Compound	Space group	Case	Theory	Remark	Magnetic moment of Li (in the lowest state) [μB]	Relaxation volume (in the lowest state) [Å³]	Shortest Li-Ti distance (in the lowest state) [Å]
Ti	P6$_3$/mmc	vacancy-assisted Li migration, replacing titanium, with a titanium-site vacancy as its partner	r²SCAN	a structure wasn't relaxed in its final electronic state	0	-6.3	2.85